With scalar-relativistic r2SCAN, we obtain for a free pair of neutral potassium and calcium atoms (lowest electronic state found, positive if the Ca end is positive) a dipole moment (0.2 Å apart) of -0.27 D, a dipole moment (0.25 Å apart) of -0.30 D, a dipole moment (0.3 Å apart) of -0.37 D, a dipole moment (0.35 Å apart) of -0.67 D, a dipole moment (0.4 Å apart) of -0.87 D and a dipole moment (0.45 Å apart) of 0.92 D.

With r2SCAN ΔSCF on r2SCAN+rVV10 geometries, we obtain for a surface Hf atom (bonded to 6 O, and to N of the adsorbate; 1.8 Å below the adsorbate-free surface's top heavy atom) beside intact adsorbed NMe3 on monoclinic HfO2(-111) hydroxylated to 2.3 bridged and 2.3 terminal OH groups/nm² (coverage 0.76 per nm²) (remark: its lab check passed, but had no case like this; its calibration, in a metal, may not carry over; less sure for a transition metal in a compound) a core-level Hf 4f7/2 binding energy (from the vacuum level of the adsorbate-free surface, calibrated to one measured line) of 21.19 eV.

Calculations on COS adsorbed on α-cristobalite SiO2(101) with 2.4 –OSi(CH3)3 and 2.4 –OH per nm² (coverage 0.61 per nm², intact) with RPBE-D3//r2SCAN+rVV10 (remark: not checked against measurements; one of several forms of this termination; at best metastable, as a reacted form is lower in r2SCAN+rVV10) yield an adsorption energy (negative if bound) of -0.30 eV.

With hybrid DFT (HSE06), we obtain for W on Ga's site in ZnInGaO4 (R3m) a zero phonon line (hole capture at charge +2) of 2.09 eV, a relaxation energy (hole capture at charge +2) of 1.00 eV, a mean phonon energy (hole capture at charge +2) of 83 meV, a lower bound on the Huang Rhys factor (hole capture at charge +2) of 12.0, a classical barrier to nonradiative capture (hole capture at charge +2) of 0.30 eV and an emission peak if radiative (hole capture at charge +2) of 1.09 eV.

Calculations on the aqueous oxidation of the Si-Si bond of SiH2(OH)-SiH2OH (a cluster model of silicon) by peracetic acid (3 further explicit waters, etchant at 1 mol/L, multistep oxidation) with LC-ωPBE-D3(BJ)/SMD//B3LYP-D4 (remark: this method missed its lab check) yield a Gibbs energy barrier at 25 °C (largest rise from the reactants or any minimum reached first) of 87.8 kJ/mol and a log10 of the Eyring rate per bond in s⁻¹ (25 °C, 1 mol/L of etchant) of -2.6.

Calculations on a C atom (in CH3S; bonded to 3 H and S) of reacted MeSH (split into CH3S (on Mo) and H (on Mo)) on clean (110) surface of molybdenum (coverage 0.89 per nm²) with RPBE ΔSCF on r2SCAN+rVV10 geometries (remark: its lab check passed, but had no case like this; other products may be lower) yield a core-level C 1s binding energy (from the Fermi level, calibrated to one measured line) of 284.89 eV.

Calculations on a Cl atom (in Cl3Si; bonded to Si; Cl-Si 2.04 Å) of reacted SiCl4 (split into Cl3Si (on F) and Cl (on Al)) on F/AlN(0001) at θ = 0.75 F per surface Al (coverage 1.00 per nm²) with HSE06 ΔSCF on r2SCAN+rVV10 geometries (remark: its lab check passed, but had no case like this; the slab has an unscreened polarization field; the slab's own field lowers the top's lines by roughly 0.55 eV against the substrate's; other products may be lower) yield a core-level Cl 2p3/2 binding energy (from the vacuum level of the adsorbate-free surface, calibrated to one measured line) of 207.11 eV.

With transition-state theory on HSE06-D3(BJ)//r2SCAN+rVV10, we obtain for the reaction O-[C3H7Cl2Si]* + MoO2Cl2 → O-MoOCl2(O[C3H7Cl2Si])* at a full inhibitor layer of trichloro(propyl)silane (bound by Si(nPr)Cl3 + H* → SiC3H7Cl2* + HCl; 2.7 per nm²) on amorphous Al2O3 with 7.2 OH per nm² (1.11 nm² cell, gas at 10 Pa) (remark: not checked against measurements; an unconfirmed saddle; one patch of a glass that a learned potential made; the product can fall back, so it assumes a further step that takes 1 s; the slab has a lower form; with estimated vibrations) a log10 of the net rate per site in s⁻¹, ignoring competing reactions (250 °C) of -4.3, a log10 of the net rate per site in s⁻¹, ignoring competing reactions (400 °C) of -5.8 and a log10 of the net rate per site in s⁻¹, ignoring competing reactions (550 °C) of -7.3.

With r2SCAN+rVV10, we obtain for one tungsten atom on an unsupported 1H-MoSe2 monolayer with two neighbouring columns of selenium removed (where it lands, in a periodic sheet of 77 atoms) a highest filled level relative to the vacuum (on the atom's side) of -5.05 eV and a lowest empty level relative to the vacuum (on the atom's side) of -4.65 eV.

With harmonic transition-state theory on RPBE//rev-vdW-DF2, we obtain for AlH(CH3)2Cl_ads → Al(CH3)2Cl_ads + H_ads on aluminum-terminated theta-phase CuAl2(001) a log10 of the backward rate constant in s⁻¹ (300 °C, per site at unit coverages) of 10.5.

Calculations on SiMe3(NMe2) adsorbed on bare GaAs(110) (coverage 0.74 per nm², intact) with r2SCAN+rVV10 (remark: this method missed its lab check) yield an adsorption energy (negative if bound) of -1.06 eV.

Calculations on P on O's site in B-Ta2O5 (C2/c) (on the 8f site with 2 Ta neighbours at a mean 1.92 Å, with the pure elements as reservoirs) with hybrid DFT (HSE06) (remark: a lower state may be missing; not checked against measurements) yield a formation energy with Fermi level at valence band top (charge +3) of -4.16 eV and a formation energy with Fermi level at valence band top (charge -1) of 11.06 eV.

Calculations on HfCl4/monolayer WS2, freestanding (coverage 0.72 per nm², intact) with r2SCAN+rVV10 (remark: not checked against measurements) yield an adsorption energy (negative if bound) of -0.44 eV.

Calculations on wurtzite Al0.75Sc0.25N alloyed with La at 16.7% of the cation sites ((0001) film at +2% biaxial strain, one quasi-random Al28Sc12La8N48 cell, single domain) with r2SCAN+rVV10 (remark: not checked against measurements) yield an elastic constant C11 of 207 GPa, an elastic constant C12 of 118 GPa, an elastic constant C13 of 111 GPa, an elastic constant C33 of 185 GPa and an elastic constant C44 of 75 GPa.

Calculations on polar orthorhombic ZrO2 (space group 29) with cation-site Be at 3.12% and compensating O vacancies on 1.56% of the O sublattice (stress-free, one quasi-random Zr31BeO63 cell, uniform polarization reversal through the tetragonal structure) with DFT (LDA) (remark: the same calculation in r2SCAN+rVV10 missed its lab check; real films switch at far lower fields) yield an intrinsic coercive field from the path's steepest slope (forward) of 9.7 MV/cm and an intrinsic coercive field from the path's steepest slope (backward) of 14.3 MV/cm.

With r2SCAN+rVV10, we obtain for layered hexagonal Ga0.75Sc0.25N doped with 33.3 cat% Al, held flat (stress-free, one quasi-random Ga20Al16Sc12N48 cell) a volume per cation site of 22.20 Å³ and a c/a ratio of 1.297.

Calculations on the gas-phase abstraction Ru(chd)(CO)3 + OH → Ru(cyclo[CH2CHCHCHCHCH])(CO)3 + H2O (chd: 1,3-cyclohexadiene) with ωB97M-V//ωB97X-D3(BJ) (remark: this method missed its lab check on activation energies) yield an activation enthalpy at 298 K (from separated reactants, doublet path) of -7.6 kJ/mol.

With HSE06 on r2SCAN geometries, we obtain for an O atom (neighbours Zn at 1.92 Å (which has 3 O), In at 2.10 Å (5 O), In at 2.12 Å (6 O); 2.68 Å from the defect) at interstitial H (charge -1; as H on metal; nearest metals Zn at 1.7 Å, Zn at 1.7 Å, In at 2.5 Å, Ga at 3.0 Å and Zn at 3.2 Å) in amorphous indium gallium zinc oxide with an atomic ratio of In:Ga:Zn = 2:1:1 (remark: such values missed their lab check; a learned potential made the glass; usually not the lowest form at this charge) a quadrupole coupling C_Q of ¹⁷O of 4.99 MHz and a field-gradient asymmetry η of 0.52.

With DFT (r2SCAN), we obtain for S-doped Σ9 (221)[1-10] symmetric tilt grain boundary of fcc Rh (one solute atom per 0.87 nm²) (remark: not checked against measurements; the host has moments that may be an artifact) a free-surface segregation energy from a substitutional site in bulk Rh (negative if bound) (solute left where the cleavage finds it) of -3.39 eV.

With ωB97X-D3(BJ), we obtain for the product complex of the gas-phase protolysis Rh(MeCp)(chd) + HCl → Rh(chd)Cl + MeCpH (singlet; MeCpH: 1-methylcyclopentadiene, chd: 1,3-cyclohexadiene) a H-C distance (bond that the reaction forms) of 1.10 Å and a H-C Mayer bond order (bond that the reaction forms) of 0.93.

With r2SCAN+rVV10, we obtain for titanium-doped tetragonal-phase ZrO2 (P42/nmc), doping level 6.25% of cation sites (clamped to the polar phase's (111) plane at +2% biaxial strain, in its own lowest orientation, one quasi-random Zr30Ti2O64 cell) an effective coordination number of Ti of 4.8, a mean bond length of Ti of 1.930 Å, an effective coordination number of Zr of 6.3, a mean bond length of Zr of 2.139 Å, an effective coordination number of O of 3.1 and a mean bond length of O of 2.122 Å.

Calculations on a Si vacancy near the SiO2/Si0.75Ge0.25(001) interface (Si0.75Ge0.25 strained to Si) (2.0 Å into the Si0.75Ge0.25 from interface 2, at a site bonded to 4 Si) with hybrid DFT (HSE06) (remark: one site in one model; one charge is only metastable; the defect moves or rebonds away from this site; includes a wider rearrangement of the stack; not converged with the cell's size; this method missed its lab check; includes rebonding) yield a mass-weighted displacement ΔQ between the charge states (0/-2) of 7.7 amu^½ Å.

With LAK on r2SCAN geometries, we obtain for Pb-doped Si (Fd-3m, 7.7×10²⁰ cm⁻³, 1.56 at.% substitutional Pb) (periodic array of neutral dopants, at the undoped r2SCAN lattice, no spin-orbit coupling) (remark: the same calculation in HSE06 missed its lab check) a theoretical change in the band gap on doping (between the host-like band edges) of -0.089 eV.

With LC-ωPBE-D3(BJ)/SMD//B3LYP-D4, we obtain for the aqueous reaction H3PO4 + Zn(OH)(OIn(OH)2(H2O))(H2O)2 → P(O)(OH)2(OIn(OH)2(H2O)) + Zn(OH)2(H2O)2 (undissociated molecules at 1 mol/L in pure water, no explicit solvent) (remark: checked against only a few measurements) a Gibbs energy of reaction at 25 °C of 16.2 kJ/mol.

Calculations on an In atom (bonded to 5 O; 3.45 Å from the defect) at interstitial H (charge -1; as H on metal; nearest metals Zn at 1.6 Å, Zn at 2.0 Å, Zn at 2.5 Å, Zn at 2.7 Å and Zn at 3.1 Å) in amorphous In-Ga-Zn oxide (In:Ga:Zn = 1:1:4) with LAK on r2SCAN geometries (remark: such values missed their lab check, which had only other elements; a learned potential made the glass; usually not the lowest form at this charge) yield a quadrupole coupling C_Q of ¹¹⁵In of -195 MHz.

With PBEsol + dilute-defect thermodynamics, we obtain for CoSi (P213) (0.2 at.% excess Co) (remark: the same calculation in r2SCAN missed its lab check on diffusion in compounds) an effective activation energy at 300 °C of diffusion by the Co vacancy, formation plus migration of 5.38 eV, an effective activation energy at 300 °C of diffusion by the Si vacancy, formation plus migration of 2.26 eV, an effective activation energy at 300 °C of diffusion by the Co antisite-vacancy pair, formation plus migration of 2.24 eV, an effective activation energy at 300 °C of diffusion by the Si antisite-vacancy pair, formation plus migration of 10.62 eV, an effective activation energy at 300 °C of diffusion by the Co interstitial, formation plus migration of 5.14 eV and an effective activation energy at 300 °C of diffusion by the Si interstitial, formation plus migration of 7.86 eV.

With rev-vdW-DF2, we obtain for a bilayer of α-In2Se3-type In2S3 (fourfold side down) on α-In2Se3-type In2S3 (fourfold side up) in AcBbA BcCaB stacking (sites lettered from the bottom, anions in capitals, doped by two symmetric gates, carriers at 300 K, atoms held fixed) (remark: not checked against measurements; rough if the carriers fill a light pocket) a Fermi level minus the valence band maximum with 3×10¹³ holes per cm² of 41 meV, a Fermi level minus the valence band maximum with 1×10¹³ holes per cm² of 70 meV, a Fermi level minus the valence band maximum with 0.3×10¹³ holes per cm² of 101 meV, a Fermi level minus the conduction band minimum with 0.3×10¹³ electrons per cm² of 31 meV, a Fermi level minus the conduction band minimum with 1×10¹³ electrons per cm² of 98 meV and a Fermi level minus the conduction band minimum with 3×10¹³ electrons per cm² of 295 meV.

With CCSD(T)//ωB97X-D3(BJ), we obtain for the reaction PtO(OH)(g) → Pt(OH)(g) + O(g) (remark: not checked against measurements; some of this molecule's thresholds have a large triples correction; spin-contaminated) a bond dissociation energy at 0 K of 4.43 eV.

Calculations on Br(O) in bixbyite indium oxide (Ia-3, cubic) (in its lowest form at each charge) with DFT (r2SCAN) (remark: one charge would lose its carrier to a band; not checked against measurements) yield a transition level above valence band (+3/+2) of -0.55 eV, a pressure coefficient of the transition level's height above the valence band (+3/+2) of -20 meV/GPa and a pressure coefficient of the transition level's depth below the conduction band (+3/+2) of 54 meV/GPa.

With r2SCAN+rVV10, we obtain for a free-standing β-Ga2O3 (001) slab (C2/m phase) with 6 cation layers (indexed on a 12.2 × 3.0 × 5.8 Å cell, 2×1 cell, with 1 × (O replaced by 2 Cl) on each face per 37 Å² cell) (remark: not checked against measurements) a surface stress along the cell's 6.08 Å edge (positive if tensile) of -0.24 N/m, a surface stress perpendicular to the cell's 6.08 Å edge (positive if tensile) of -0.83 N/m and a magnitude of the shear surface stress along the cell's 6.08 Å edge of 0.23 N/m.

With hybrid DFT (HSE06), we obtain for interstitial Fe in 4H-SiC (P63mc) (net spin 1 μB at charge -1 and 0 μB at charge -2) (remark: such barriers missed their lab check, and real ones can be far lower) a classical capture barrier from the configuration-coordinate curves (electron capture at charge -1) of 0.01 eV and a Marcus capture barrier (electron capture at charge -1) of 0.01 eV.

Calculations on PF2 adsorbed on the Mo/N-terminated (001) surface of β-Mo2N with optB88-vdW//rev-vdW-DF2 (remark: the same calculation in rev-vdW-DF2 missed its lab check; some starts fell apart, so it may be short-lived) yield a formation energy (against HF(g), PH3(g) and H2(g)) of -2.56 eV.